Q: What does r2SCAN meta-GGA give for Mg at an interstitial site (Mg<sub>i</sub>) in AlC<sub>3</sub>Mo<sub>2</sub>Nb<sub>2</sub> (P6<sub>3</sub>/mmc) (remark: for that concentration alone, with the framework broken)?
A: The Mg–host binding energy for a single guest atom is -0.94 eV.